Calculated properties

compound & symmetry & system & theory & result \\
\hline
CuCo & P6_3/mmc & +0.8% uniaxial deformation along [1-100] & MEAM (force field) & total energy per atom referenced to zero strain 0.425 meV atom⁻¹; uniaxial normal stress (compression negative) 1.480 GPa \\
NaLiVO2 & Cm & +1.5% uniaxial strain along [010] & MACE-MPA-0 (machine-learned potential) & total energy per atom referenced to zero strain 1.042 meV atom⁻¹; uniaxial normal stress (compression negative) 1.656 GPa \\
Ti3NbO8 & Immm & ε_biax = -1.5% in the (001) plane, all other strains zero & GFN1-xTB (tight binding) & total energy per atom referenced to zero strain 4.865 meV atom⁻¹; direction-averaged in-plane stress σ_ip (positive for tension) -6.002 GPa \\
ZnMgO2 & Cm & +2.4% [010] uniaxial strain, lateral dimensions fixed & r2SCAN & total energy per atom referenced to zero strain 4.483 meV atom⁻¹; uniaxial normal stress (compression negative) 5.188 GPa \\
AlIn3N4 & R3m & (0001)-plane biaxial strain: -0.8% & PBE & total energy per atom referenced to zero strain 1.729 meV atom⁻¹; direction-averaged in-plane stress σ_ip (positive for tension) -2.235 GPa \\
ReMnBa2Sb4 & I-4m2 & -0.75% uniaxial deformation along [110] & SevenNet-0 (machine-learned potential) & total energy per atom referenced to zero strain 0.273 meV atom⁻¹; uniaxial normal stress (compression negative) -0.393 GPa \\
GaInN2 & P3m1 & -3% uniaxial deformation along [11-20] & GFN1-xTB (tight binding) & total energy per atom referenced to zero strain 4.531 meV atom⁻¹; uniaxial normal stress (compression negative) -3.239 GPa \\
MgCdZn2O4 & P3m1 & +2.25% uniaxial strain along [11-20], other dimensions held & SevenNet-0+D3(BJ) (machine-learned potential) & total energy per atom referenced to zero strain 3.238 meV atom⁻¹; uniaxial normal stress (compression negative) 3.470 GPa \\
PtRu & R-3m & (0001)-plane biaxial strain: -0.5% & PET-MAD-S 1.6 (machine-learned potential) & total energy per atom referenced to zero strain 1.251 meV atom⁻¹; direction-averaged in-plane stress σ_ip (positive for tension) -2.828 GPa \\
ScCdInO4 & R3m & -2% biaxial strain in the (11-20) plane & PBE & total energy per atom referenced to zero strain 5.225 meV atom⁻¹; direction-averaged in-plane stress σ_ip (positive for tension) -2.923 GPa \\
Cd2SeTe & R3m & -2% biaxial strain in the (0001) plane & Stillinger-Weber (force field) & total energy per atom referenced to zero strain 7.252 meV atom⁻¹; direction-averaged in-plane stress σ_ip (positive for tension) -1.900 GPa \\
HfNF & F-43m & -3.6% [111] uniaxial strain, lateral dimensions fixed & PBEsol & total energy per atom referenced to zero strain 14.42 meV atom⁻¹; uniaxial normal stress (compression negative) -11.91 GPa \\